Computed values

crystal, space group, case, functional, remark, ΔEf [eV/atom], experiment
Sn4S6TeSe, Pm, -, r²SCAN+D3(BJ), -, -0.36, -
lanthanum nickel copper germanide La₂NiCuGe₂, P6̄m2, -, TM, -, -0.71, -
rubidium osmium fluoride RbOsF₆, R3̄m, -, DFT-PBEsol, doubtful: two programs disagree under PBEsol, -2.17, -
VSnO2, R-3m, -, DFT (r2SCAN), -, -1.91, -
ordered YSc₀.₅Ga₀.₅N₂, Pmm2, -, DFT (LDA), doubtful: it includes the strain energy of another functional's geometry, -1.83, -
anatase O₂Ti, I4₁/amd, -, revTPSS, doubtful: it includes the strain energy of another functional's geometry, -2.99, "formation enthalpy = -939.7 kJ/mol, or -3.246 eV/atom (anatase, 298 K)"
intermetallic ZrFeGa, P6̄2m, -, DFT-PBEsol, -, -0.44, -
TiSn2PtSe8, P2/m, -, r²SCAN+rVV10, doubtful: it includes the strain energy of another functional's geometry, -0.61, -
ordered ZnTe₀.₄S₀.₂Se₀.₄, P1, P1 order with 50% unlike pairs, PET-OMAD-S (machine-learned potential), -, -0.57, -
PbCd2Se3, C2/c, -, DFT-PBEsol, -, -0.49, -
CS₂, P4₂/mnm, -, r²SCAN+D4, -, 0.20, -
Fe₂O₃Pr₂Se₂, I4/mmm, -, DFT (r2SCAN), -, -2.29, -
Li3AcAs2, P-3m1, -, DFT (r2SCAN), -, -1.18, -
intermetallic CePt₂Al₂, P4/nmm, -, DFT (r2SCAN), doubtful, -1.17, -
barium aluminum zirconium oxide BaAl₂Zr₂O₈, P3̄, -, LAK, -, -3.44, -
Li2TaBiSe6, R-3, -, DFT-PBEsol, -, -0.55, -